1. BN (F-43m, No. 216), C_N–V_N, charge state +1, Cs symmetry: RPBE at r2SCAN's lattice smallest bond length r(C–B) at the defect centre 1.493 angstrom